crystal; space group; functional; remark; result
LuPS; Pnma; r²SCAN; -; "density 7.15 g/cm³; energy above competing phases -7 meV/atom; cohesive energy 5.26 eV/atom; states at Fermi level 0.01 per eV per atom"
OsRhPt7Au; Pm; r²SCAN; -; magnetic moment 0.30 μB per atom
H–Si(NH)–O–Si–Cl surface dimer; -; PBE; -; "strain and crowding energy 0.99 eV per dimer; ionisation energy 5.15 eV"
Pd/Pd(100) (T = 385 K, F = 0.5 ML/s); -; PBE barriers and bonds in kinetic Monte Carlo; -; "log10 of the islands per cm² 13.02; seed left bare at 1 ML 13.8 %"
KH4F5; I-42m; HSE06; -; calculated least direct gap 9.88 eV
CuTaRe2S4; P-1; r²SCAN; -; magnetic moment 0.00 μB per atom
La2Pr2O4Se3; Amm2; HSE06; 4f levels left out; calculated band gap 2.39 eV
Na3ErCl6; P2_1/c; HSE06; 4f levels left out; calculated least direct gap 6.83 eV